Formula & Symmetry & Theory & Plasma energy ħω_p [eV] & Square root of the mean-square Fermi velocity [×10⁵ m/s] & Electrical resistivity times electron MFP [×10⁻¹⁶ Ω m²] & Minimum plasma energy ħω_p [eV] & Maximum Drude plasma frequency [eV] & ρλ along the most favorable axis [×10⁻¹⁶ Ω m²] \\
\hline
Ba2Rh5Ge4 & Fmmm & r2SCAN & 3.06 & 3.70 & 21.3 & 1.89 & 4.46 & 11.0 \\
IrAgBi6 & C2/m & r2SCAN+rVV10 & 2.81 & 4.62 & 31.7 & 2.53 & 3.00 & 28.9 \\
Sr2ZnIn8 & P4/mmm & r2SCAN & 5.30 & 8.38 & 15.7 & 4.74 & 5.56 & 15.1 \\
NiRh4ZnGa2 & P4/mmm & r2SCAN & 4.35 & 5.23 & 18.3 & 4.20 & 4.41 & 17.5 \\
BaCa2Ag2 & P21/m & r2SCAN & 2.87 & 3.96 & 25.1 & 2.27 & 3.49 & 17.3 \\
Pt12AlSn3 & P4/mmm & r2SCAN & 2.06 & 2.77 & 35.0 & 1.23 & 2.36 & 26.8 \\
CsHgF5 & Imma & r2SCAN & 0.93 & 1.23 & 79.7 & 0.61 & 1.34 & 44.2 \\
Ti2CuGa & P4/mmm & r2SCAN & 4.34 & 4.15 & 11.9 & 3.12 & 4.84 & 9.64 \\
Pt5HgP & P4/mmm & r2SCAN & 4.40 & 5.42 & 15.7 & 3.95 & 4.60 & 15.0 \\
Sc2MgSn2 & P4/mbm & r2SCAN & 2.72 & 4.35 & 29.9 & 2.56 & 3.01 & 24.3 \\
La5AgBi3 & P63/mcm & r2SCAN+rVV10 & 2.43 & 2.80 & 26.5 & 1.70 & 3.45 & 14.1 \\
YPdGa3 & Pnma & r2SCAN & 3.86 & 5.43 & 18.7 & 2.64 & 5.19 & 10.8 \\